According to GGA-PBE, Ta3Cr3C4 (space group P3m1) has a magnetic moment of 0.20 μ_B/atom.
At the GLLB-SC level, Mg3ZnF8 (space group Pmmm) shows a calculated Eg (direct) of 9.653 eV.
At the r²SCAN level, FeNi2Pt (space group Pmmm, No. 47) (+0.8% biaxial strain in the (001) plane) shows a magnetic moment of 1.23 μ_B/atom.
According to rev-vdW-DF2, WHf3Te8 (space group Imm2) has a formation enthalpy of -0.48 eV atom⁻¹.
According to MS2, NbW2MoSe8 (space group Pmm2) (-3.6% uniaxial strain along [001], other dimensions held) (remark: doubtful: the average over energy may be far from the value at the Fermi level itself, and can even change the other way) has a DOS near EF (about ±0.4 eV) of 0.276 states/eV per atom.
At the GGA-PBE level, CoPd (space group P-3m1, No. 164) (-2% biaxial strain in the (0001) plane) (remark: not the ground state) shows a magnetic moment of 0.00 μ_B/atom. In experiments on unstrained CoPd (Fm-3m), the saturation moment per atom is 1.16 μB (extrapolated to 0 K and infinite field, magnetic induction).
At the r²SCAN level, Sc2Al2As3N (space group I4/mmm) shows a DOS near EF (about ±0.2 eV) of 0.112 states/eV per atom.
At the GGA-PBE level, AlCrFeSb (space group P2_1, No. 4) (-1% uniaxial strain along [001]) (remark: doubtful: the average over energy may be far from the value at the Fermi level itself, and can even change the other way) shows a DOS near EF (about ±0.2 eV) of 0.567 states/eV per atom and a near-EF spin polarization of -32.22 %.